Compound	Space group	Theory	Result
N4Ti3Zr	Pm-3m	r2SCAN	4d-projected local density of states at the Fermi level per eV per zirconium atom 0.31; 3d-projected local density of states at the Fermi level per eV per titanium atom 0.83; 2p-projected local density of states at the Fermi level per eV per nitrogen atom 0.11
Al3C3Nb4Ti2	C2/c	r2SCAN	3d-projected local density of states at the Fermi level per eV per titanium atom 0.57; 4d-projected local density of states at the Fermi level per eV per niobium atom 0.54; 3p-projected local density of states at the Fermi level per eV per aluminum atom 0.13; 2p-projected local density of states at the Fermi level per eV per carbon atom 0.063
Y3MgN	Cmmm	r2SCAN	4d-projected local density of states at the Fermi level per eV per yttrium atom 0.83; 2p-projected local density of states at the Fermi level per eV per nitrogen atom 0.044
Nb5Sc	Cmmm	r2SCAN	3d-projected local density of states at the Fermi level per eV per scandium atom 0.96; 4d-projected local density of states at the Fermi level per eV per niobium atom 1.06